| Formula | Space group | System | Method | Remark | Result |
|---|---|---|---|---|---|
| B2PAs | P-4m2 | -2.4% uniaxial strain along [100] | GFN1-xTB (tight binding) | - | strain energy per atom 7.645 meV/atom; σ (uniaxial, tension positive) -8.309 GPa |
| Pb4Cd2Se5Te | P-3m1 | +1.5% biaxial strain in the (0001) plane, other dimensions held | WC | - | strain energy per atom 4.656 meV/atom; average in-plane stress (σ_xx + σ_yy)/2 (tensile > 0) 1.804 GPa |
| MgHgZnCdTe4 | Cm | -3% biaxial strain in the (010) plane | GAM | - | strain energy per atom 11.56 meV/atom; average in-plane stress (σ_xx + σ_yy)/2 (tensile > 0) -1.580 GPa |
| O3PbSi | Pm-3m | biaxially strained by -1.5% in the (001) plane | PBEsol | - | strain energy per atom 4.173 meV/atom; average in-plane stress (σ_xx + σ_yy)/2 (tensile > 0) -4.466 GPa |
| Br5HfIRb2 | I4mm | +2.25% shear, axes [110] and [001] | vdW-DF3-opt1 | - | strain energy per atom 0.588 meV/atom; shear stress 0.250 GPa |
| HfO3Sr | Cmcm | biaxially strained by -1.5% in the (010) plane | MACE-MPA-0 (machine-learned potential) | - | strain energy per atom 5.254 meV/atom; average in-plane stress (σ_xx + σ_yy)/2 (tensile > 0) -3.841 GPa |
| monoclinic HfMo2O8 | C2/c | biaxially strained by +1% in the (001) plane | r2SCAN+rVV10 | - | strain energy per atom 1.678 meV/atom; average in-plane stress (σ_xx + σ_yy)/2 (tensile > 0) 2.080 GPa |
| hexagonal-diamond Ge | - | +3% shear, axes [0001] and [11-20] | GFN1-xTB (tight binding) | - | strain energy per atom 1.884 meV/atom; shear stress 0.824 GPa |
| Cl6HfHg | R-3 | uniaxial [0001] strain of +1.5% | r²SCAN | - | strain energy per atom 0.659 meV/atom; σ (uniaxial, tension positive) 0.558 GPa |
| Si2CGe | P3m1 | +1.6% biaxial strain in the (0001) plane | PBEsol | - | strain energy per atom 4.256 meV/atom; average in-plane stress (σ_xx + σ_yy)/2 (tensile > 0) 3.000 GPa |
| AsGa3InNP2 | Pmm2 | biaxially strained by -3% in the (001) plane | PBEsol | - | strain energy per atom 15.13 meV/atom; average in-plane stress (σ_xx + σ_yy)/2 (tensile > 0) -4.325 GPa |
| BaCu3O5Sr | Amm2 | -3% equibiaxial strain in (001), other strain components zero | PBEsol | doubtful: two programs disagree under PBEsol | strain energy per atom 19.42 meV/atom |
| Ba2O8Sn3 | C2/m | biaxially strained by +0.75% in the (001) plane | rigid-ion Morse (force field) | - | strain energy per atom 0.759 meV/atom; average in-plane stress (σ_xx + σ_yy)/2 (tensile > 0) 0.982 GPa |
| rock salt NSc | - | +3% equibiaxial strain in (110), other strain components zero | OFR2 | - | strain energy per atom 30.79 meV/atom; average in-plane stress (σ_xx + σ_yy)/2 (tensile > 0) 14.20 GPa |
| alpha′-Ag3In | Pm-3m | uniaxial [111] strain of -1% | HISS | doubtful: the k-mesh, or the interpolation on it, may be too coarse | strain energy per atom 0.774 meV/atom; σ (uniaxial, tension positive) -1.411 GPa |
| BGa2InP4 | R3m | biaxially strained by -0.5% in the (0001) plane | r²SCAN | - | strain energy per atom 0.568 meV/atom; average in-plane stress (σ_xx + σ_yy)/2 (tensile > 0) -0.947 GPa |